Computed values

formula, space group, case, functional, remark, result
tetragonal Sr₃BN₃, "P4/mmm, tetragonal", mobile holes (h⁺), r2SCAN+SOC, "The undoped crystal's own electrons and holes change the coefficient by 10 μV/K or more up to 10¹⁸ per cm³ at 900 K, and the second set's often at heavier doping and lower temperature too. Those values hang on the gap, and on giving electrons and holes the same relaxation time. r2SCAN usually makes a gap too narrow. HSE06 gives these bands a gap of 1.30 eV", Seebeck coefficient at 900 K (doping 1e+18 per cm³) 351 μV/K; Seebeck coefficient at 900 K (doping 1e+19 per cm³) 488 μV/K; Seebeck coefficient at 900 K (doping 1e+20 per cm³) 296 μV/K; Seebeck coefficient at 900 K (doping 1e+21 per cm³) 110 μV/K
orthorhombic MgHg₂S₃, "Cmc2₁, orthorhombic", mobile holes (h⁺), HSE06+SOC, -, "highest power factor over relaxation time (with a coefficient of at least 100 microvolt per K, 300 K) 10 ×10¹⁰ W/(m K² s)"
antifluorite Rb2O, Fm-3m, electrons, HSE06+SOC, -, highest power factor over relaxation time (300 K) 2.5 ×10¹⁰ W/(m K² s); highest power factor over relaxation time (600 K) 7.0 ×10¹⁰ W/(m K² s); highest power factor over relaxation time (900 K) 13 ×10¹⁰ W/(m K² s)
rhombohedral Gd₃InO₆, "R3̄, rhombohedral", at 600 K, DFT-r2SCAN, -, lattice thermal conductivity within one 100 nm grain (a) 3.6 W/(m K); lattice thermal conductivity within one 100 nm grain (b) 3.6 W/(m K); lattice thermal conductivity within one 100 nm grain (c) 3.0 W/(m K)
hexagonal strontium nickelate, "P6₃mc, hexagonal", -, r2SCAN+U, -, mean longitudinal polar phonon 36 meV
trigonal Pb₃Ga₃Ge₂SbO₁₄, "P321, trigonal", -, DFT-r2SCAN, -, electronic permittivity 4.12; refractive index 2.03; birefringence 0.013; reflectance below the gap 0.115; electronic polarisability 38.7 Å³ per formula unit; highest polar longitudinal frequency 823 cm-1
Ruddlesden–Popper Ba₃Zr₂O₇, -, -, DFT-r2SCAN, -, vibrational free energy (50 K) 49 meV/atom; vibrational free energy (100 K) 46 meV/atom; vibrational free energy (200 K) 31 meV/atom; vibrational free energy (298 K) 8 meV/atom; vibrational free energy (600 K) -104 meV/atom; vibrational free energy (1000 K) -309 meV/atom
BaAgP, P63/mmc, -, r2SCAN+SOC, "The undoped crystal's own electrons and holes change the coefficient by 10 μV/K or more up to 10¹⁸ per cm³ at 600 K and up to 10¹⁹ at 900 K, and the second set's often at heavier doping and lower temperature too. Those values hang on the gap, and on giving electrons and holes the same relaxation time. r2SCAN usually makes a gap too narrow. HSE06 gives these bands a gap of 0.74 eV", undoped conductivity over relaxation time (300 K) 0.00099 ×10¹⁸ per Ω m s; undoped conductivity over relaxation time (600 K) 0.15 ×10¹⁸ per Ω m s; undoped conductivity over relaxation time (900 K) 1.0 ×10¹⁸ per Ω m s